DFT results

## Mg3CuO4 [R-3m]
PBEsol results
density of states within about 0.4 eV of the Fermi energy: 0.332 states/eV per atom
spin polarization P close to the Fermi level: -92.65 %
highest spin magnetic moment among all atomic sites: 0.608 μB

## CrPd4Au3 [I4/mmm], spins alternating (001) planes
r2SCAN results
density of states within about 0.4 eV of the Fermi energy: 0.721 states/eV per atom
highest spin magnetic moment among all atomic sites: 3.488 μB

## Ta10Si6C [P-31m]
vdW-DF3-opt1 results
density of states within about 0.4 eV of the Fermi energy: 0.425 states/eV per atom

## Ca3Ta2O3Se4 [P6_3]
HSE12s results
remark: doubtful: the average over energy may be far from the value at the Fermi level itself, and can even change the other way
density of states within about 0.4 eV of the Fermi energy: 0.234 states/eV per atom

## CrAl2 [Pnma], no spin
SOGGA results
density of states within about 0.4 eV of the Fermi energy: 0.933 states/eV per atom
energy referenced to the state obtained from a ferromagnetic (FM) initial guess: 135.3 meV per Cr atom

## Pd10InHgSe2 [I4/mmm], +2% biaxial strain in the (001) plane
PBEsol results
density of states within about 0.4 eV of the Fermi energy: 0.377 states/eV per atom
energy relative to the unstrained structure: 6.021 meV per atom
average in-plane normal stress (+ tensile, − compressive): 3.175 GPa

## VSeS [R-3m]
rev-vdW-DF2 results
density of states within about 0.4 eV of the Fermi energy: 0.649 states/eV per atom
spin polarization P close to the Fermi level: 2.70 %
highest spin magnetic moment among all atomic sites: 0.467 μB

## LiO2 [Pa-3], at 5 GPa
LDA results
density of states within about 0.4 eV of the Fermi energy: 1.097 states/eV per atom

## Hf2ZrNbS8 [P3m1]
HSE06+D3(BJ) results
remark: doubtful: the run may have ended in a false, metastable or unconverged electronic or spin state
density of states within about 0.4 eV of the Fermi energy: 0.149 states/eV per atom

## Sn3CGe2 [P-4m2]
r2SCAN results
density of states within about 0.4 eV of the Fermi energy: 0.122 states/eV per atom

## Cu6MoO8 [Pm-3]
optB88-vdW results
density of states within about 0.4 eV of the Fermi energy: 0.729 states/eV per atom

## HfZrTi2Nb4Ge4 [Amm2], +1% uniaxial strain along [100]
vdW-DF2 results
density of states within about 0.4 eV of the Fermi energy: 0.587 states/eV per atom